First-principles data

α-cristobalite SiO2(101) with 4.9 single silanols per nm², band of the Si-O stretch of O bonded to Hf and Si (mixed with the Hf-O stretch of O bonded to Hf and Si; one mode per cell) at the reacting site after the step O-HfCl3* + tBuOH → O-HfCl2(OtBu)* + HCl (earlier: HfCl4 binds at O-H and loses Cl as HCl), 1.6 nm² cell by PBEsol (remark: not checked against measurements; the product may have lower forms) → infrared intensity (per cell, field normal to the surface) 120 km/mol